Simulation summary

At the PET-OMat-S (machine-learned potential) level, BaFe2TiO6 [R3] shows a mean atomic volume of 12 A^3/atom.
According to MACE-MPA-0 (machine-learned potential), TiGeSi2N4O2 [P1] (-2.4% uniaxial strain along [010]) has a mean atomic volume of 13 A^3/atom.
According to GFN1-xTB (tight binding), ordered Hf₀.₂₅Ti₀.₇₅O₂ [C222] has a mean atomic volume of 11 A^3/atom.
At the AM05 level, AgNiAl₂ [P6̄m2] shows a mean atomic volume of 14 A^3/atom.
At the optB88-vdW level, GeSi11 [Pmm2] (+3% uniaxial strain along [010]) shows a mean atomic volume of 21 A^3/atom.
At the GFN1-xTB (tight binding) level, In₄PAs₂Sb [Amm2] (under uniaxial strain of -0.8% in the [010] direction) shows a mean atomic volume of 29 A^3/atom.
At the PBE level, YLuTa₂O₈ [P2] (under uniaxial strain of -3% in the [100] direction) shows a mean atomic volume of 13 A^3/atom.
At the PBEsol level, Ti₂NbVO₈ [Immm] (biaxially strained by -2.4% in the (010) plane) shows a mean atomic volume of 10 A^3/atom.